Calculated properties

Calculations on In substituting for Ag in RuNiAgAl2 (I4mm) (1 in 5) with GGA-PBEsol yield a substitution energy of -0.23 eV.
With GGA-PBE, we obtain for Cd on the In site in WZ InP (1-in-18 replacement) (remark: doubtful) a substitution energy of 0.88 eV.